Computed values

| crystal | symmetry | case | functional | remark | result |
|---|---|---|---|---|---|
| scission of surface-bound Ti(CH3)(NH)Cl3 into surface-bound Ti(NH)Cl3 and CH3 on the N/Ti termination of TiN(100) | - | - | r²SCAN+rVV10//rev-vdW-DF2 | this method puts whole depositions too far uphill | reaction energy relative to isolated adsorbed species, without coadsorbate interactions -0.53 eV |
| 4H-SiC(0001) that is otherwise covered with H | - | reaction SiCl2(g) → SiCl2* (addition to dangling bonds; the Si atom bridges the two sites) at two neighbouring top atoms (bare Si and bare Si), 0.98 nm² surface cell | RPBE//r²SCAN+rVV10 | not checked against measurements; its electronic state is in doubt | E(product) − E(separated reactants) -2.10 eV |
| Ne–V pair (neutral atoms, isolated) | - | lowest electronic state found, unrestricted calculation | scalar-relativistic PBE0 | unlike r2SCAN's | number of unpaired electrons (nα − nβ) at r = 1.3 Å 3; number of unpaired electrons (nα − nβ) at r = 1.4 Å 3 |
| aluminum nitride (AlN) | - | carbon–boron complex (C_N–B_Al), energetically preferred configuration in each charge state | HSE06 | not checked against measurements | ΔE^f (q = +2, EF = Ev, hydrostatic, ΔV/V0 = -1.5%) -16 meV; ΔE^f (q = +2, EF = Ev, hydrostatic, ΔV/V0 = +1.5%) 7 meV; ΔE_form (-2% biaxial strain, (001) plane, q = +2, EF at VBM) -575 meV; ΔE_form (+2% biaxial strain, (001) plane, q = +2, EF at VBM) 488 meV; ΔE_form (-1% strain, uniaxial stress ∥ [100], q = +2, EF at VBM, most stable orientation) -171 meV; ΔE_form (+1% strain, uniaxial stress ∥ [100], q = +2, EF at VBM, most stable orientation) 64 meV |
| N–Rb pair (neutral atoms, isolated) | - | μ < 0 if Rb is δ−, lowest-energy electronic solution found | scalar-relativistic r²SCAN | - | dipole moment at a separation of 1 Å 1.91 D; dipole moment at a separation of 1.1 Å 2.89 D; dipole moment at a separation of 1.2 Å 3.69 D; dipole moment at a separation of 1.3 Å 4.31 D; dipole moment at a separation of 1.4 Å 4.79 D; dipole moment at a separation of 1.5 Å 5.20 D |
| gaseous Si(NMe2)3(OEt) | - | name: tris(dimethylamino)(ethoxy)silane | r²SCAN-D4//ωB97X-D3(BJ) | not checked against measurements | ionization energy without geometry relaxation 7.06 eV; adiabatic ionization energy (AIE) 6.73 eV |
| otherwise H-terminated Si(110) | - | band of the bend of SiH bonded to three Si (2 modes per cell) at the reacting site after the step SiH3* → SiH* + H2(g) (at two bonded surface atoms (Ge-SiH3 and Ge-H)), cell area 1.3 nm² | PBEsol | not checked against measurements; the product may have lower forms | IR intensity per cell from the dynamic dipole normal to the surface 1.7 km/mol |
| beta-silicon nitride | P6_3/m | platinum at an interstitial site, charge +1, spin 1/2, about Ci symmetry, nucleus: Si with 4 N at 1.71 to 1.77 Å, 2.82 Å from the atom with the most spin, mean of 2 alike | r²SCAN on HSE06 geometries | the isotropic part lacks core polarization | isotropic ²⁹Si hyperfine parameter A_iso 1.54 MHz; anisotropic HF interaction constant b for ²⁹Si (defined by A∥ = a + 2b) -0.56 MHz |
| pre-reactive complex for gas-phase ligand exchange between WOCl4 and BH3 to form WH(O)Cl3 and BH2Cl | - | spin multiplicity 1 | ωB97M-V//ωB97X-D3(BJ) | not checked against measurements | enthalpy at 298 K with respect to the infinitely separated reactants -42.5 kJ mol⁻¹ |
| an isolated pair of neutral Cl and Sr atoms | - | lowest electronic state found, the interaction energy over the bare nuclei's repulsion | scalar-relativistic r²SCAN | not checked against measurements | screening function at an interatomic distance of 1.8 Å 0.000525; screening function at an interatomic distance of 2 Å -0.000354; screening function at an interatomic distance of 2.2 Å -0.000875 |
| zinc-blende GaAs | F-43m | Al migration by the interstitial mechanism, path: the lowest for long-range travel, charge +1 | r2SCAN | a rival form or path lies close; this method missed its lab check | Em(ΔV/V0 = -1.5%, hydrostatic strain) 1.465 eV; Em(ΔV/V0 = +1.5%, hydrostatic strain) 1.397 eV; minimum hopping barrier among orientations at ε_biaxial = -2% in the (001) plane 1.452 eV; minimum hopping barrier among orientations at ε_biaxial = +2% in the (001) plane 1.351 eV; diffusion barrier for the most favourable orientation under uniaxial [110] loading, strain -1% 1.413 eV; diffusion barrier for the most favourable orientation under uniaxial [110] loading, strain +1% 1.384 eV |
| Pb2ZrTiO6 | R3m | interstitial Mo | r2SCAN | the spin is unsure; a lower state may be missing | number of unpaired spins in charge state +6 0.0; number of unpaired spins in charge state +5 1; number of unpaired spins in charge state +4 2; number of unpaired spins in charge state +3 3; number of unpaired spins in charge state +2 4; number of unpaired spins in charge state +1 3 |